With PBEsol, we obtain for monoclinic Ge₃TaTi₂ [P2/m] a Ge-site bond length averaged over the 12 nearest neighbours of 2.813 Å.